An O atom (bonded to 1 Ga and 2 Zn; 3.54 Å from the defect) at an O vacancy (charge 0; the missing O was bonded to 2 Ga and 1 Zn; nearest metals Ga at 1.5 Å, Ga at 1.6 Å, Zn at 2.0 Å, Zn at 2.7 Å and Zn at 3.6 Å) in a-Ga-Zn-O (cation ratio Ga:Zn = 1:2) was studied in HSE06 on r2SCAN geometries (remark: such values missed their lab check; a learned potential made the glass), where its nuclear quadrupole coupling constant C_Q of ¹⁷O equals 5.32 MHz. Within scalar-relativistic PBE0, the isolated neutral N–Fe diatomic system (lowest electronic state found, classical scattering by the repulsive part of the potential, by centre-of-mass energy) (remark: not checked against measurements) is found to have a momentum-transfer cross section at 100 eV of 1.81 Å², a momentum-transfer cross section at 300 eV of 1.10 Å², a momentum-transfer cross section at 1000 eV of 0.543 Å² and a momentum-transfer cross section at 3000 eV of 0.227 Å².